Simulation summary

An In atom (bonded to 5 O; to 6 O without the defect; 1.96 Å from the defect) at an O vacancy (charge 0; the missing O was bonded to 3 In and 1 Ga; nearest metals Ga at 1.8 Å, In at 2.0 Å, In at 2.3 Å, In at 2.6 Å and Ga at 3.6 Å) in amorphous InGaZnO4 (a-InGaZnO4) was studied in r2SCAN (remark: such values missed their lab check, which had only other elements; a learned potential made the glass; it may ionize in a larger cell), where its C_Q (e²qQ/h) of ¹¹⁵In equals 95 MHz and its asymmetry parameter of the nuclear quadrupole interaction equals 0.88.

An In atom (bonded to 6 O at 2.09 to 2.34 Å) in amorphous In-Ga-Zn-O (In:Ga:Zn = 4:1:1) (pristine, quenched model 4) was studied in r2SCAN (remark: such values missed their lab check, which had only other elements; a learned potential made the glass), where its C_Q (e²qQ/h) of ¹¹⁵In equals -163 MHz and its asymmetry parameter of the nuclear quadrupole interaction equals 0.39.

Within HSE06 on r2SCAN geometries, an In atom (neighbours O at 2.07, 2.09, 2.12, 2.18 and 2.22 Å; nearest metal Zn at 3.30 Å; 2.28 Å from the defect) at an O vacancy (charge +2; the missing O was bonded to 3 In and 1 Zn; nearest metals Zn at 2.1 Å, In at 2.2 Å, In at 2.3 Å, In at 2.3 Å and Ga at 3.4 Å) in amorphous In-Ga-Zn oxide (In:Ga:Zn = 10:1:1) (remark: such values missed their lab check, which had only other elements; a learned potential made the glass) is found to have a C_Q (e²qQ/h) of ¹¹⁵In of 268 MHz and an asymmetry parameter of the nuclear quadrupole interaction of 0.51.

Within LAK on r2SCAN geometries, an In atom (bonded to 5 O; 3.92 Å from the defect) at an O vacancy holding two H (charge +2; as one H on metal and a hydroxyl; the missing O was bonded to 4 In; nearest metals In at 2.0 Å, In at 2.1 Å, In at 2.7 Å, In at 2.8 Å and In at 3.8 Å) in amorphous In2O3 (a-In2O3) (remark: such values missed their lab check, which had only other elements; a learned potential made the glass) is found to have a C_Q (e²qQ/h) of ¹¹⁵In of -250 MHz.

Within r2SCAN with semicore states, an In atom (bonded to 6 O at 2.06 to 2.30 Å) in amorphous indium gallium oxide with an atomic In:Ga ratio of 1:1 (pristine, quenched model 3) (remark: such values missed their lab check, which had only other elements; a learned potential made the glass) is found to have a C_Q (e²qQ/h) of ¹¹⁵In of -283 MHz.